Computed values

Within PBEsol+DMFT, orthorhombic FeCoNi3 (Imm2) is found to have a largest lasting moment of a d shell in the paramagnet of 2.219 μB and a largest instantaneous moment of a d shell of 2.579 μB.

When unstrained Ar (solid, Fm-3m) is measured, the exciton binding energy is 2.08 eV (20 K, n = 1 exciton, including central cell correction, vacuum ultraviolet reflectance) and the refractive index is 1.29 (20 K). fcc Ar (Fm-3m) (+1.6% biaxial strain in the (111) plane) was studied in HSE06+BSE, where its binding energy of the lowest direct exciton equals 2.505 eV, its energy of the lowest bright exciton equals 7.652 eV and its refractive index at 589 nm with excitons equals 1.389.

Within DFT-HSE06, trigonal Ru6Al4CuNi (P3m1) (in the Ru6Co4CuNi lattice) is found to have a density of states within about 0.4 eV of the Fermi level of 0.456 states/eV per atom.

Within PBEsol0, Mg3HgZn2S6 (Cm) is found to have a calculated smallest direct gap of 3.512 eV.

Ir3Pd5 (P4/mmm) was studied in DFT-PBEsol, where its volume equals 14.3 Å³/atom.

Within BEEF-vdW, hexagonal Pd2Al (P6_3/mmc) is found to have a volume of 15.1 Å³/atom.

Within PET-OMat-S (machine-learned potential), monoclinic ordered InAs0.25Sb0.75 (Pc) is found to have a shear modulus (Hill average) of 18.33 GPa, a Young's modulus (Hill average) of 47.32 GPa, a highest zone-centre vibration of the computed cell of 188.8 cm⁻¹, an energy relative to the I-42m order of 2.048 meV/atom, a Poisson's ratio (Hill average) of 0.291 and a Vickers hardness (empirical estimate) of 2.767 GPa.

Cs2KRbS6 (Cm) was studied in PET-OMAD-S (machine-learned potential), where its formation energy equals -0.86 eV/atom.